Computed values

Compound, System, Theory, Mn-NH3 coordination bond length [Å]
[Mn(NH3)6]2+ in water, "octahedral, sextet", B3LYP-D4/C-PCM with no outer waters, 2.305